Simulation summary

We ran PBEsol+DMFT on tetragonal intermetallic MnOsAl [#129] and found that its max. long-lived d moment (PM state) is 0.550 Bohr magnetons, its highest instantaneous on-site magnetic moment of the d electrons is 2.042 Bohr magnetons and its quasi-particle mass in units of the bare band mass is 1.373.
We ran PBEsol+DMFT on cubic intermetallic Ti3In [#221] and found that its max. long-lived d moment (PM state) is 0.291 Bohr magnetons, its highest instantaneous on-site magnetic moment of the d electrons is 1.698 Bohr magnetons and its quasi-particle mass in units of the bare band mass is 1.322.
When hexagonal intermetallic LaPd2Ga [#194] is calculated with PBEsol+DMFT, the max. long-lived d moment (PM state) is 0.005 Bohr magnetons, the highest instantaneous on-site magnetic moment of the d electrons is 0.737 Bohr magnetons and the quasi-particle mass in units of the bare band mass is 1.009.
We ran PBEsol+DMFT on rhombohedral intermetallic SrNiCuZn [#160] and found that its max. long-lived d moment (PM state) is 0.060 Bohr magnetons, its highest instantaneous on-site magnetic moment of the d electrons is 0.876 Bohr magnetons and its quasi-particle mass in units of the bare band mass is 1.132.